Calculated properties

Q: What does DFT (r2SCAN) give for Na substituting for Cr in Cr2GaC MAX phase [P63/mmc] (1 in 16) (remark: doubtful)?
A: The density of states N(E) averaged over approximately EF ± 0.4 eV is 0.548 states/eV per atom, the spin polarization near the Fermi level is 37.83 %, the total spin magnetic moment of the cell is 20.25 μ_B and the maximum local spin moment is 2.317 μ_B.

Q: What does TM give for Ru substituting for Sn in fluorite-type PtSn2 [Fm-3m] (1 in 16)?
A: The density of states N(E) averaged over approximately EF ± 0.4 eV is 0.460 states/eV per atom.

Task: estimate the DFT (PBEsol) result for W substituting for Mo (8-fold site) in V4Mo3Co [P4/mmm] (1 in 12).
Answer: density of states N(E) averaged over approximately EF ± 0.4 eV 0.937 states/eV per atom, spin polarization near the Fermi level 8.21 %, total spin magnetic moment of the cell 3.882 μ_B and maximum local spin moment 0.879 μ_B

Q: What does DFT (LDA) give for the neutral Ir_i defect in Ga4Cu3IrSr2 [P-4m2] (calculated in a cell of 30 atoms)?
A: The density of states N(E) averaged over approximately EF ± 0.4 eV is 0.458 states/eV per atom.

Task: estimate the DFT (PBEsol) result for the Na_Sr defect in infinite-layer CuSrO2 [P4/mmm] (substituted fraction x = 1/8).
Answer: density of states N(E) averaged over approximately EF ± 0.4 eV 0.343 states/eV per atom

Task: estimate the DFT (r2SCAN) result for Sn3IrMn2Sc3 [Amm2].
Answer: density of states N(E) averaged over approximately EF ± 0.4 eV 0.505 states/eV per atom, spin polarization near the Fermi level -15.77 % and maximum local spin moment 3.855 μ_B

Task: estimate the BEEF-vdW result for the neutral Vac_W defect in FeWV2 [Fm-3m] (calculated in a cell of 32 atoms) (remark: doubtful: the average over energy may be far from the value at the Fermi level itself, and can even change the other way).
Answer: density of states N(E) averaged over approximately EF ± 0.4 eV 0.889 states/eV per atom

Task: estimate the DFT (r2SCAN) result for the Pt_Co defect in full-Heusler AlCo2Mn (substituted fraction x = 1/16).
Answer: density of states N(E) averaged over approximately EF ± 0.4 eV 0.654 states/eV per atom, spin polarization near the Fermi level 23.14 %, total spin magnetic moment of the cell 33.96 μ_B and maximum local spin moment 3.006 μ_B

Task: estimate the r2SCAN+rVV10 result for the As_Si defect in Cr3Nb2Si [P63/mmc] (substituted fraction x = 1/6).
Answer: density of states N(E) averaged over approximately EF ± 0.4 eV 0.518 states/eV per atom

Q: What does SCAN+rVV10 give for the neutral V_Zn defect (site 2 of 3) in SnZn6Ag6 [C2/m] (calculated in a cell of 26 atoms)?
A: The density of states N(E) averaged over approximately EF ± 0.4 eV is 0.283 states/eV per atom.

Q: What does DFT (PBEsol) give for HfB12 [Fm-3m]?
A: The density of states N(E) averaged over approximately EF ± 0.4 eV is 0.098 states/eV per atom.

Q: What does hybrid DFT (HSE06) give for the As_Ge defect in copper germanium sulphide [Imm2] (substituted fraction x = 1/5)?
A: The density of states N(E) averaged over approximately EF ± 0.4 eV is 0.226 states/eV per atom.